Computed values

* the reaction SiH2Cl2* → SiH2Cl* + Cl* on Si-terminated TaSi2(10-12) precovered with 7.9 Br per nm², 1.53 nm² cell: r2SCAN+rVV10//rev-vdW-DF2 (remark: the same calculation in rev-vdW-DF2 missed its lab check on clean surfaces' barriers; the surface itself rearranges; an adsorbed state may be short-lived; it may split as it lands; the layer has a lower arrangement that the search missed; the layer rearranges into a higher form than its reference, and a lower one may exist; may include a further rebuilding of the surface; only an estimate, as no saddle converged) Ea from the adsorbed reactant 2.54 eV
* surface reaction CH₃CHCH₃_ads → CH₃CHCH₂_ads + H_ads on TiN(100), N/Ti termination: rev-vdW-DF2 (remark: this method missed its lab check) Ea from the adsorbed reactant 1.22 eV